Formula	Space group	System	Functional	Remark	Result
K6Na6Pt6SbTe11	Cm	-	DFT (PBEsol)	doubtful	calculated widest band gap in the vicinity of the Fermi level 0.565 eV
Pd3In2S2	R-3m	neutral S vacancy, 28-atom cell	DFT-LDA	-	DOS within ~0.4 eV of E_F 0.476 states/eV per atom
Ag6 Nb1 Ta2	R-3m, #166	-	DFT-LDA	doubtful: it includes the strain energy of another functional's geometry	E_form 0.24 eV per atom
MgZn7S7Se	P3m1	neutral Zn vacancy (site 2 of 7), 48-atom cell	MS0	doubtful: the moment doesn't fit the electron count, so bands are partly filled on this k-mesh	total spin magnetic moment of the cell 0.988 μB; highest spin moment of any atom 0.210 μB
Cu1 Mn1 Rb1 Te2	Imm2, #44	neutral manganese-site vacancy (VMn), vs. pure elements, 30 atoms/cell	MACE-MPA-0 (machine-learned potential)	-	ΔE_f -0.13 eV
F6 Pd1 Rb2(111) slab	Fm-3m, #225	slab thickness = 19.8 Å	r2SCAN meta-GGA	-	surface energy γ 0.13 J/m^2
tetragonal PbTiO3	P4mm	Cr substituting for Ti, 1 in 8	r2SCAN+rVV10	-	substitution energy 4.21 eV
BaSiO3	R-3m	-	HSE06 hybrid DFT	-	directionally averaged hole effective mass (harmonic mean) 1.853 m₀
Ag2 Cd1 S4 Si1	I-42m, #121	-	DFT-LDA	-	directionally averaged hole effective mass (harmonic mean) 0.855 m₀
F3 In2	C2/m, #12	-	HSE06 hybrid DFT	-	calculated lowest direct band-gap energy E_dir 2.872 eV
Fe1 Pd1 Sb4(010) slab	P2_1/c, #14	slab thickness = 6.4 Å	r2SCAN meta-GGA	-	mean nearest-neighbour (NN) spacing 2.467 Å; film thickness (nucleus to nucleus) 4.685 Å; shortest interatomic distance 2.430 Å
As1 Ca2 N1 Zn1	P2_1/m, #11	-	WC	doubtful	effective mass of electrons 0.70 m₀
I5 In4 Tl1	Immm, #71	neutral iodine-site vacancy (VI) (site 1 of 3), vs. pure elements, 30 atoms/cell	DFT (PBEsol)	-	ΔE_f 2.61 eV
Ti2Ta5	I4/mmm	(100) surface, 8.2 Å film	BEEF-vdW	-	electron work function 3.88 eV
Co1 Ge1 Zr2(001) slab	P2_1/m, #11	slab thickness = 6.9 Å	PET-OMat-S (machine-learned potential)	-	surface energy γ 1.53 J/m^2
Al2 O11 P1 Sc6	P1, #1	near configuration	HSE06 hybrid DFT	-	calculated widest band gap in the vicinity of the Fermi level 3.059 eV; calculated energy gap between occupied and unoccupied states 3.059 eV; pairwise interaction energy ΔE_int (positive = repulsive) -3.744 eV
Cu1 Pt3 Y2	P6_3/mmc, #194	lanthanum substitutional on yttrium (LaY), 1 in every 12 substituted	r2SCAN+SOC	-	DOS within ~0.4 eV of E_F 0.424 states/eV per atom
BiSb3Se8	P1	-	HSE06+D3	-	calculated energy band gap 1.26 eV
BiBO3	P21/c	Se substituting for O (site 1 of 3), 1 in 24	HSE06 hybrid DFT	-	substitution energy 3.86 eV
Ga4 In1 Ir5	P4/mmm, #123	-	SevenNet-0 (machine-learned potential)	-	E_form -0.34 eV per atom
Ca1 Fe1 Ge2 Ir1(100) slab	I-4m2, #119	slab thickness = 4.1 Å	r2SCAN meta-GGA	-	DOS within ~0.2 eV of E_F 0.452 states/eV per atom; spin polarization P close to the Fermi level -11.14 %; highest spin moment of any atom 2.792 μB
Sc4ZrNi2Bi	Fmmm	Sn substituting for Bi, 1 in 4	r2SCAN meta-GGA	-	substitution energy 0.02 eV
B2 Co2 La1	I4/mmm, #139	neutral oxygen interstitial defect (O_i), vs. pure elements, 25 atoms/cell	DFT (PBEsol)	-	ΔE_f -3.99 eV
AuAg15In4	P4/mmm	Si substituting for In (site 2 of 2), 1 in 8	PET-MAD-S 1.6 (machine-learned potential)	-	substitution energy 1.09 eV
F3 K1 Sn1(10-11) slab	R-3, #148	slab thickness = 5.3 Å	HSE06 hybrid DFT	-	calculated lowest direct band-gap energy E_dir 4.928 eV
Ge2 Sb1 Ti5	I4/mcm, #140	-	r2SCAN meta-GGA	-	lattice parameter a 6.708 Å; cell length c 12.01 Å
Sc2Mn3ZnCd3	Cm	-	HISS	doubtful: it includes the strain energy of another functional's geometry	ΔH_mix relative to Sc2Mn3Zn4 (Fmmm) and Sc2Mn3Cd4 (Fmmm) 645.1 meV atom⁻¹
VS	Pnma	(110) surface, 8.3 Å film	vdW-DF-cx	-	DOS within ~0.2 eV of E_F 0.797 states/eV per atom
HfRuNiSi2	I-4m2	(100) surface, 7.6 Å film	HSE06 hybrid DFT	doubtful: it includes the strain energy of another functional's geometry	surface energy γ 2.54 J/m^2
Au4 Ba3 Pd4 Ru1	P2, #3	-	PET-OMat-S (machine-learned potential)	-	Debye temperature Θ_D from the average sound velocity 196.7 K
Br1 Cl5 Cs2 Os1(100) slab	I4mm, #107	slab thickness = 7.3 Å	HSE06 hybrid DFT	-	calculated energy band gap 1.55 eV
Cd2 S1 Te1(100) slab	Pmn2_1, #31	slab thickness = 8.7 Å	r2SCAN meta-GGA	-	surface energy γ 0.31 J/m^2